Simulation summary

At the r²SCAN+U level, Ce(HSO4)3 (#173) shows a first-neighbor distance r(H–O) of 0.98 Å, a first-neighbor distance r(S–O) of 1.45 Å and a first-neighbor distance r(Ce–O) of 2.46 Å.

According to r²SCAN+rVV10, ScPuCl6 (C2/m) has a site-projected magnetic moment of Pu of 4.69 μB.

At the r2SCAN level, Mg3Pt2Zn4 (P-3m1) shows an interband part of Im ε(ω) at a photon energy of 0.5 eV of 82, an interband part of Im ε(ω) at a photon energy of 0.75 eV of 61, an interband part of Im ε(ω) at a photon energy of 1 eV of 28, an interband part of Im ε(ω) at a photon energy of 1.25 eV of 12, an interband part of Im ε(ω) at a photon energy of 1.5 eV of 7.1 and an interband part of Im ε(ω) at a photon energy of 2 eV of 4.2.

At the r2SCAN level, intermetallic FeCu4Al5 (#123) shows a mean net atomic charge of Fe from Bader analysis of -2.23 e, a mean net atomic charge of Cu from Bader analysis of -1.44 e and a mean net atomic charge of Al from Bader analysis of 1.60 e.